First-principles data

Within PBEsol, the Ag(Ru) defect (site 1 of 3) in Ru3Rh2Co7 [P3m1, no. 156] (16.7% Ag-doped) is found to have a cell parameter a of 2.606 Å, a lattice parameter c of 24.48 Å, an avg. dopant–NN distance (12 neighbors) of 2.670 Å and an atomic volume change ΔΩ/Ω_0 of 1.432 %.

A (110)-oriented surface of Zr2CoNiSb2 [I-42d, no. 122] (4.3 Å thin film) was studied in r²SCAN, where its N(E) within ~0.2 eV of E_F equals 1.396 states/eV per atom.